Computed values

According to ωB97M-V//ωB97X-D3(BJ), gaseous Pd(MeCp)(allyl)⁺ (cation of: (allyl)(methylcyclopentadienyl)palladium) has a 2S+1 (ground state) of 2.

According to ωB97M-V//ωB97X-D3(BJ), gaseous Mo(CH3)2Cl2 has a multiplicity of the electronic ground state of 3.

According to ωB97M-V//ωB97X-D3(BJ), gaseous SMe⁺ (rearranged, cation of: methanethiyl radical) has a 2S+1 (ground state) of 1.

At the ωB97M-V//ωB97X-D3(BJ) level, gaseous Cr(CO)4(NCMe)⁻ (rearranged, anion of: (acetonitrile)tetracarbonylchromium) shows a 2S+1 (ground state) of 2.

According to ωB97M-V//ωB97X-D3(BJ), gaseous Mo(NH2NH)Cp2Cl has a multiplicity of the electronic ground state of 1.